| Crystal | System | Functional | Remark | net growth per cycle of copper at a deposition temperature of 100 °C [atoms/nm²] |
|---|---|---|---|---|
| Cu(P(CH3)3)Cp + N2H4 thermal ALD process for Cu on Cu(111) | doses: 10 Pa for 2 s then 100 Pa for 10 s, with 5 s purges | a mean-field microkinetic model on r2SCAN+rVV10//rev-vdW-DF2 (worse than guessing on published processes) | this model missed its lab check; the precursor already loosens a ligand as it lands; the model has no sink for the precursor's carbon, so any that stays limits growth; no growth of Cu; that may be false, as this functional puts deposition too far uphill | 0.00 |